{"formula": "amorphous multicomponent oxide with In, Ga and Zn cations in a mole ratio of 4:2:3", "case": "nearest metal to an H on metal at an O vacancy holding one H (charge -1; with two electrons trapped on metals)", "xc": "HSE06 ΔSCF on r2SCAN geometries", "remark": "not checked against measurements; a learned potential made the glass; without the cell's charged background, about 0.2 eV higher per unit of positive charge; some sites may ionize in a larger cell; some sites include a lasting rearrangement of the glass; most sites are probably less stable than at charge +1", "avg. ΔBE(Ga 2p) (5 Ga sites, vs. mean Ga BE of the defect-free film) [eV]": 0.10, "ΔEB(Ga 2p) relative to the Ga average in the defect-free film (minimum of 5 Ga sites) [eV]": -0.10, "XPS binding-energy shift of Ga 2p from the gallium average in the defect-free film (highest value among 5 sites where the probed atom is Ga) [eV]": 0.22}
{"formula": "gas-phase reaction Co(iPr-amd)2 → Co(CH3CH(CH3)NC(CH3)NCHCH3)(iPr-amd) + CH3", "case": "iPr-amd: N,N'-diisopropylacetamidinate", "xc": "rev-vdW-DF2//PBE0-D3(BJ)", "remark": "not checked against measurements; a ground state's spin is unsure", "reaction enthalpy ΔrH at T = 298 K [kJ/mol]": 233.7}
{"formula": "gaseous InHF2", "xc": "rev-vdW-DF2//r2SCAN+rVV10", "remark": "only r2SCAN+rVV10 has a lab check's verdict", "dimerisation energy per dimer, negative if bound [eV]": -1.86}
{"formula": "AlRe2", "sg": "I4/mmm", "case": "Re_Al–V_Al defect complex", "xc": "PBEsol + transition-state theory with r2SCAN vibrations", "remark": "the same calculation in r2SCAN missed its lab check on diffusion in compounds; an unusually large prefactor, for which the harmonic approximation is untested", "log10 Dd ∥ c (defect diffusivity in cm²/s, T = 300 °C)": -39.1}
{"formula": "reaction Cu(hfac)2* → Cu(hfac)* + hfac* on Al-terminated θ-CuAl2(001) precovered with 3.8 CH3 per nm²", "case": "1.83 nm² cell, hfac: hexafluoroacetylacetonate", "xc": "optB88-vdW//rev-vdW-DF2", "remark": "the same calculation in rev-vdW-DF2 missed its lab check on clean surfaces' barriers; the saddle has no imaginary mode on a rigid slab; the surface itself rearranges; the search may have missed a lower arrangement of the layer; it binds differently on the clean surface", "ETS(covered) − ETS(clean), both relative to the gas phase [eV]": 0.27}
{"formula": "wurtzite ZnO with Na on 4.17% of the cation sites and In on 4.17% of the cation sites", "case": "stress-free, one quasi-random Zn44Na2In2O48 cell, single domain", "xc": "HSE06", "remark": "not checked against measurements", "piezoelectric modulus e33 [C m⁻²]": 1.23, "piezoelectric modulus e31 [C m⁻²]": -0.56, "piezoelectric modulus e15 [C m⁻²]": -0.43, "effective thin-film piezoelectric coefficient e31,f [C m⁻²]": -1.19}
{"formula": "2H-WS2 (space group P63/mmc) with Nb replacing 3.12% of the W atoms (5.7×10²⁰ cm⁻³)", "case": "neutral dopants periodically arranged in the layered bulk, cell fixed to the undoped r2SCAN+rVV10 one, spin-orbit interaction omitted", "xc": "r2SCAN on r2SCAN+rVV10 geometries", "remark": "the same calculation in HSE06 missed its lab check", "free-hole optical mass m_opt [m₀]": 0.781, "unscreened free-carrier plasma energy [eV]": 1.01}
{"formula": "gas-phase ion-pair formation e⁻ + SiI(OMe) → Si(OMe)⁺ + I⁻ + e⁻", "xc": "ωB97M-V//ωB97X-D3(BJ)", "remark": "not checked against measurements", "thermochemical onset at 0 K [eV]": 6.25}
{"formula": "asymmetric 61.9° grain boundary (1 -5 5)/(-7 -1 1) (Σ17) in bcc Mo", "xc": "r2SCAN", "area-normalized excess volume [Å]": 0.24, "shortest molybdenum-molybdenum distance [Å]": 2.39}
{"formula": "Rh(acac)(cod) adsorbed on Rh(111) precovered with 5.7 NH per nm²", "case": "1.57 nm² cell, acac: acetylacetonate, cod: 1,5-cyclooctadiene", "xc": "r2SCAN+rVV10//rev-vdW-DF2", "remark": "the same calculation in rev-vdW-DF2 missed its lab check on clean surfaces; the slab's lower magnetic state isn't used", "adsorption energy ΔE_ads (exothermic negative) [eV]": -1.57}
{"formula": "the gas-phase dissociative electron attachment e⁻ + Mo(CO)2(CNMe) → Mo(CO)2 + CNMe⁻ (as loosely held pieces)", "case": "CNMe: methyl isocyanide", "xc": "r2SCAN-D4//ωB97X-D3(BJ)", "remark": "not checked against measurements; a ground state's spin is unsure", "thermochemical onset at 0 K [eV]": 2.79}
{"formula": "pristine m-HfO2(-111) surface", "case": "band of the symmetric C-H stretch of CH3 bonded to N (one mode per cell) at the reacting site after the step SiMe3(NMe2) → SiMe3* + NMe2*, 1.3 nm² surface cell", "xc": "r2SCAN+rVV10", "remark": "not checked against measurements; the product may have lower forms", "IR intensity per cell with the field normal to the surface [km/mol]": 13}
{"formula": "originally bare (10-10) face of wurtzite-type ZnO after uptake of 6.0 HBr molecules per square nanometer", "case": "reaction HBr(g) → HBr(surface, split or whole), 1.34 nm² supercell", "xc": "RPBE//r2SCAN+rVV10", "remark": "not checked against measurements; a rebuilt layer, which a real surface needn't reach", "coverage-averaged reaction energy, 0 → this coverage [eV]": -1.52, "mean energy of reaction for raising the coverage from 4.5 per nm² to this value [eV]": -0.66}
{"formula": "HCl_ads on tungsten (110)", "xc": "optB88-vdW//rev-vdW-DF2", "remark": "the same calculation in rev-vdW-DF2 missed its lab check", "adsorption energy ΔE_ads (exothermic negative) [eV]": -0.35}
{"formula": "amorphous InGaZnO4 of low density (5.24 g/cm³)", "case": "O atom (bonded to 3 Zn; 3.30 Å from the defect) at an O vacancy holding one H (charge -1; as H on metal; the missing O was bonded to 1 Ga and 2 Zn; nearest metals Zn at 1.6 Å, Ga at 1.7 Å, Zn at 2.1 Å, Zn at 2.8 Å and Zn at 3.7 Å)", "xc": "r2SCAN", "remark": "not checked against measurements; a learned potential made the glass; it may ionize in a larger cell; metals trap two of the electrons, and in HSE06 such forms are almost never as stable as charge +1; without the cell's charged background, about 0.2 eV higher per unit of positive charge; with the core hole its sign may differ", "initial-state chemical shift of the O 1s binding energy from its mean in the defect-free film [eV]": -0.69, "initial-state O 1s core-level shift (CLS) from the same atom's binding energy in the pristine structure [eV]": -0.02}
{"formula": "CH3N adsorbed on Mo/Si-terminated tetragonal MoSi2(110)", "xc": "r2SCAN+rVV10//rev-vdW-DF2", "remark": "the same calculation in rev-vdW-DF2 missed its lab check", "ΔEf (vs. CH4(g), NH3(g), H2(g)) [eV]": -0.04}
{"formula": "zinc-blende GeSi", "case": "Si vacancy paired with the Ge vacancy, an ordered alloy, charge +1, spin 1/2, about Cs symmetry, nucleus: Ge with 4 Si at 2.38 to 2.44 Å, 5.97 Å from the atom with the most spin, mean of 2 alike", "xc": "DD-PBE0 on HSE06 geometries", "local spin population from Voronoi analysis [electrons]": 0.022}
{"formula": "orthorhombic (Pca2_1) Hf0.5Zr0.5O2(001) ferroelectric capacitor with W(110) electrodes at zero bias", "case": "8 cation planes thick, ordered alloy, bcc W strained to fit the film, abrupt single-domain model, polarization counted from cubic fluorite, with Ta in place of all the outermost cations and 1/2 O added for each outermost cation at its top interface, polarized away from the top interface, planes counted from the interface that the polarization points away from", "xc": "r2SCAN+rVV10", "remark": "not checked against measurements", "average cation Bader charge in cation layer 1 [e]": 2.58, "average cation Bader charge in cation layer 2 [e]": 2.67, "average cation Bader charge in cation layer 3 [e]": 2.67, "average cation Bader charge in cation layer 4 [e]": 2.67, "average cation Bader charge in cation layer 5 [e]": 2.67, "average cation Bader charge in cation layer 6 [e]": 2.67}
{"formula": "Pd", "sg": "Fm-3m", "case": "S interstitial, P_S2 = 1 bar, solid solution only, compounds not considered", "xc": "r2SCAN", "remark": "not checked against measurements; run without spin, though r2SCAN would give the crystal moments; beyond the dilute limit, so only a formal value", "base-10 logarithm of the solid solubility of sulfur at 100 °C in atoms per matrix atom": 0.7, "base-10 logarithm of the solid solubility of sulfur at 400 °C in atoms per matrix atom": -1.9}
{"formula": "reaction Zr(CH3)* → Zr* + CH3* on Si-terminated ZrSi2(021) (axes c < a < b)", "xc": "rev-vdW-DF2", "remark": "this method puts whole depositions too far uphill", "reaction energy for separately adsorbed reactants and products [eV]": -0.49}
{"formula": "β-Si3N4(0001) with 6.0 NH2 and 6.0 NH per nm²", "case": "reaction N-SiH2(NHtBu)* + NH3 → N-SiH2(NH2)* + tBuNH2 (co-reactant's ligand exchange; following N-H* + SiH2(NHtBu)2 → N-SiH2(NHtBu)* + tBuNH2; the grafted Si is bonded to one NH of the surface), 1.50 nm² cell", "xc": "transition-state theory on ωB97M-V//r2SCAN+rVV10", "remark": "r2SCAN+rVV10 missed its lab check on barriers", "log10 k (s⁻¹) for barrier crossing from the adsorbed state, 300 °C": -1.7, "log10 k (s⁻¹) for barrier crossing from the adsorbed state, 400 °C": 0.2}
{"formula": "Si", "case": "vacancy paired with the vacancy, total magnetization (μB): 1 for q = +1, 0 for q = 0", "xc": "HISS", "remark": "may be a broken-symmetry spin state; such values missed their lab check", "emission FWHM at 0 K for electron capture in charge state +1 [eV]": 0.13, "spectral width of the emission at T = 0 K (h⁺ capture, initial q = 0) [eV]": 0.07}
{"formula": "amorphous multicomponent oxide with In, Ga and Zn cations in a mole ratio of 1:1:2", "case": "Ga atom (bonded to 4 O; to 5 O without the defect; 2.08 Å from the defect) at an O vacancy (charge +2; the missing O was bonded to 2 Ga and 1 Zn; nearest metals Ga at 2.1 Å, Zn at 2.4 Å, Zn at 3.1 Å, Ga at 3.2 Å and Zn at 3.5 Å)", "xc": "HSE06 on r2SCAN geometries", "remark": "such values missed their lab check; a learned potential made the glass", "⁷¹Ga quadrupole coupling C_Q (eQV_zz/h) [MHz]": 28.2}
{"formula": "bare Ru(0001)", "case": "reaction Hf(NMe2)4 → Hf(NMe2)4* (between the inhibitors; Hf(NMe2)4 = tetrakis(dimethylamido)hafnium) at a full inhibitor layer of 1,2,4-triazole (bound by triazole → C2H3N3*; 3.8 per nm²), less one molecule per cell,, 1.57 nm² cell", "xc": "r2SCAN+rVV10", "remark": "not checked against measurements; the inhibitors move aside, over an unknown barrier; the top may be a constrained point on the way into the layer", "apparent barrier (transition state vs. separated reactants) [eV]": -0.95, "reaction barrier from the adsorbed state [eV]": 0.11}